Computed values

Ca3MgAsSe2Cl [Immm] / WC (remark: doubtful: it includes the strain energy of another functional's geometry) / alloy formation enthalpy from the I4/mmm parent compounds Ca4AsSe2Cl and Mg4AsSe2Cl 27.68 meV/atom